Computed values

alpha-aluminium oxide, Ta-on-Al substitution, charge +1, spin 1/2, about C1 symmetry, nucleus: Al with 6 O at 1.82 to 2.01 Å, 2.87 Å from the atom with the most spin by HSE (remark: the isotropic part lacks core polarization) => isotropic ²⁷Al hyperfine coupling a 14.8 MHz, axial ²⁷Al hyperfine coupling b (A∥ = a + 2b) 0.64 MHz
AlN (aluminium nitride), Zr-on-Al substitution paired with a Si-on-Al substitution, charge 0, spin 1, about C1 symmetry, nucleus: Al with 4 N at 1.87 to 1.92 Å, 2.88 Å from the atom with the most spin by r2SCAN on HSE06 geometries (remark: the isotropic part lacks core polarization) => isotropic ²⁷Al hyperfine coupling a 7.96 MHz, axial ²⁷Al hyperfine coupling b (A∥ = a + 2b) 0.56 MHz